Compound & Space group & Case & Method & Remark & Result \\
\hline
MoGeC2 & #156 & - & DFT-HSE06 & - & N(E) within ~0.2 eV of E_F 0.295 states/eV per atom \\
BaPt3P & #99 & on the lattice of SrPt3P & DFT-HSE06 & - & N(E) within ~0.2 eV of E_F 0.465 states/eV per atom \\
InAl3N2Sb2 & #8 & - & DFT-PBEsol & - & N(E) within ~0.2 eV of E_F 0.247 states/eV per atom \\
rock-salt ZrN & - & -1.5% uniaxial strain along [111] & vdW-DF3-opt1 & - & N(E) within ~0.2 eV of E_F 0.327 states/eV per atom; average Fermi velocity 10.14 10⁵ m/s; E_strain 2.774 meV per atom; uniaxial stress (tension positive) -4.868 GPa \\
LaAl4 & #139 & on the lattice of SrAl4 & DFT (LDA) & - & N(E) within ~0.2 eV of E_F 0.534 states/eV per atom \\
ScRhPt2 & #123 & on the lattice of ScRhAu2 & DFT (LDA) & - & N(E) within ~0.2 eV of E_F 0.897 states/eV per atom; average Fermi velocity 4.036 10⁵ m/s \\
La2Rh & #166 & -2.4% biaxial strain in the (0001) plane, other dimensions held & DFT-r2SCAN & - & N(E) within ~0.2 eV of E_F 1.019 states/eV per atom; average Fermi velocity 3.728 10⁵ m/s; E_strain 10.27 meV per atom; average in-plane stress (tensile positive) -2.284 GPa \\
ZnSnSe & #156 & on the lattice of HgSnSe & DFT (LDA) & - & N(E) within ~0.2 eV of E_F 0.351 states/eV per atom; average Fermi velocity 6.928 10⁵ m/s \\
Rh2CuAl & P4mm & - & MS-B86bl & - & N(E) within ~0.2 eV of E_F 0.816 states/eV per atom; average Fermi velocity 3.099 10⁵ m/s \\
AuAg5 & #189 & - & SCAN & - & N(E) within ~0.2 eV of E_F 0.280 states/eV per atom \\
LaNiSi & I41md & - & OFR2 & - & N(E) within ~0.2 eV of E_F 0.769 states/eV per atom \\
YRu2GeSi & #107 & +3% biaxial strain in the (001) plane & r2SCAN+SOC & doubtful: the average over energy may be far from the value at the Fermi level itself, and can even change the other way & N(E) within ~0.2 eV of E_F 0.429 states/eV per atom \\
Sc5Cr & Cmmm & - & AM05 & not the ground state & N(E) within ~0.2 eV of E_F 1.580 states/eV per atom; electron spin polarization in an energy window around E_F -13.81 %; largest local magnetic moment (spin contribution) 3.132 Bohr magnetons \\
Zr2MoPt & #225 & - & optB88-vdW & - & N(E) within ~0.2 eV of E_F 0.463 states/eV per atom; average Fermi velocity 4.309 10⁵ m/s \\
WRu3Si4 & #146 & on the lattice of WRu3Ge4 & DFT-HSE06 & - & N(E) within ~0.2 eV of E_F 0.322 states/eV per atom \\
La2Y2PSbBi2 & #10 & -2.4% biaxial strain in the (100) plane & MS-PBEl & - & N(E) within ~0.2 eV of E_F 0.156 states/eV per atom \\